We ran rSCAN on Nb3W3Al2 (space group Pmm2) and found that its N(E) within ~0.2 eV of E_F is 0.858 states/eV per atom.